DFT results

* NaAgTcCl6 (P-31c): r²SCAN Tc–Cl nearest-neighbor distance 2.37 Å, Na–Cl nearest-neighbor distance 2.73 Å, Ag–Cl nearest-neighbor distance 2.76 Å
* Pd8Cu2Si (C2/m): r²SCAN Pd–Si nearest-neighbor distance 2.31 Å, Pd–Cu nearest-neighbor distance 2.55 Å
* Cs2UI6 (Fm-3m): r²SCAN+U U–I nearest-neighbor distance 3.02 Å, Cs–I nearest-neighbor distance 4.27 Å
* NiCu4 (R-3m): r²SCAN Ni–Cu nearest-neighbor distance 2.49 Å, nearest-neighbour spacing d(Cu–Cu) 2.51 Å
* Gd2(CO3)3 (I2_13): r²SCAN C–O nearest-neighbor distance 1.28 Å, Gd–O nearest-neighbor distance 2.39 Å
* LaPt2Al (Pnma): r²SCAN Pt–Al nearest-neighbor distance 2.49 Å, La–Pt nearest-neighbor distance 3.06 Å
* Na3LiBi2O6 (C2/m): r²SCAN Bi–O nearest-neighbor distance 2.24 Å, Li–O nearest-neighbor distance 2.33 Å, Na–O nearest-neighbor distance 2.40 Å
* GdZnInTe3 (Cmcm): r²SCAN+rVV10 Zn–Te nearest-neighbor distance 2.65 Å, Gd–Te nearest-neighbor distance 3.10 Å, In–Te nearest-neighbor distance 3.42 Å